{"formula": "BaRhZn3", "sg": "C2/m", "xc": "r2SCAN", "unscreened plasma energy of the conduction electrons [eV]": 3.43, "unscreened plasma energy (minimum over polarisation directions) [eV]": 2.30, "lowest-energy plasmon [eV]": 10.15, "−Re(ε)/Im(ε) at a wavelength of 633 nm": 0.35, "percentage of solar radiation absorbed by an opaque slab [%]": 39, "visible light transmittance of a 10 nm film [%]": 33}
{"formula": "Rb₂SrP₄O₁₂", "sg": "I4̄, No. 82", "xc": "r2SCAN", "avg. Bader vol. (Rb) [Å³]": 25.0, "avg. Bader vol. (Sr) [Å³]": 16.7, "avg. Bader vol. (P) [Å³]": 3.0, "avg. Bader vol. (O) [Å³]": 16.8}
{"formula": "CH₆BeBr₃P", "sg": "Pc, No. 7", "xc": "r²SCAN+rVV10", "atomic volume [Å^3/atom]": 15.7}
{"formula": "La₂ZrCo₉", "sg": "R3̄m, No. 166", "xc": "r2SCAN", "fractional change in magnetic moment per fractional change in volume": 0.93, "bulk modulus −V(∂P/∂V) [GPa]": 119}
{"formula": "Cs₂LiCaBr₅", "sg": "Cmc2₁, No. 36", "xc": "r²SCAN+rVV10", "Cs 5p orbital occupancy per atom": 6.0, "occupied Cs 5p band center relative to the valence band maximum [eV]": -6.39, "Br 4p orbital occupancy per atom": 5.8, "occupied Br 4p band center relative to the valence band maximum [eV]": -1.05}
{"formula": "ZrAuGa", "sg": "P63mc", "xc": "r2SCAN", "11 component of the elastic stiffness tensor in Voigt notation [GPa]": 236, "12 component of the elastic stiffness tensor in Voigt notation [GPa]": 118, "13 component of the elastic stiffness tensor in Voigt notation [GPa]": 77.7, "33 component of the elastic stiffness tensor in Voigt notation [GPa]": 183, "44 component of the elastic stiffness tensor in Voigt notation [GPa]": 75.1}
{"formula": "CH₅FO₄PSc", "sg": "P2₁2₁2₁, No. 19", "xc": "r²SCAN+rVV10", "electric field gradient V_zz at P [×10²¹ V/m²]": -3.00, "asymmetry parameter of the electric field gradient at P": 0.34, "electric field gradient V_zz at F [×10²¹ V/m²]": 3.85, "asymmetry parameter of the electric field gradient at F": 0.49}
{"formula": "MnFeV₄O₁₂", "sg": "C2, No. 5", "xc": "r²SCAN+U", "formation energy per atom [eV/atom]": -2.26}
{"formula": "C₁₄H₆K₂O₁₈Tb₂", "sg": "P1̄, No. 2", "xc": "r²SCAN+rVV10", "remark": "4f levels left out", "rate of change of the band gap with pressure [meV/GPa]": -25.7, "calculated volume deformation potential of the band gap a_V [eV]": 0.88, "calculated rate of change of the minimum vertical gap with the natural logarithm of volume [eV]": 0.87, "bulk modulus −V(∂P/∂V) [GPa]": 34.1}
{"formula": "EuCdB₅O₁₀", "sg": "P2₁/c, No. 14", "xc": "r2SCAN", "formation energy per atom [eV/atom]": -2.60}
{"formula": "Na₂YbWO₄(PO₄)", "sg": "Ibca, No. 73", "xc": "r2SCAN", "density-of-states mass of conduction electrons [m_e]": 27, "effective density of states at the conduction band edge at room temperature [cm^-3]": 3.5e+21, "separation between the lowest conduction band and the next one of the same spin [eV]": 0.00, "energy offset to the CBM of the other spin channel [eV]": 3.89, "effective mass of a hole (m*_h) [m_e]": 37, "m_dh* [m_e]": 14}
{"formula": "Au4GeBi", "sg": "F-43m", "xc": "r2SCAN", "atomic volume [Å^3/atom]": 20.6}
{"formula": "Rb₂TmYS₄", "sg": "P2/m, No. 10", "xc": "r²SCAN+rVV10 shifted to the HSE06 gap", "n(589 nm, E ⊥ ab)": 2.17, "refractive index n along [010] at λ = 589 nm": 2.27, "a-axis refractive index at 589 nm": 2.27}
{"formula": "Cs2Ni3RhF12", "sg": "R-3m", "xc": "r2SCAN", "magnetic Curie temperature [K]": 69, "mean-field ordering temperature [K]": 96, "Weiss constant θ [K]": 96, "bandwidth of the spin-wave dispersion [meV]": 49}
{"formula": "TaSbS4", "sg": "P2/m", "xc": "r²SCAN+rVV10", "product of resistivity and electron mean free path along the least favourable axis [×10⁻¹⁶ Ω m²]": 302}
{"formula": "Ag₇S₂ClF₂", "sg": "Imm2, No. 44", "xc": "r2SCAN", "formation energy per atom [eV/atom]": -0.54}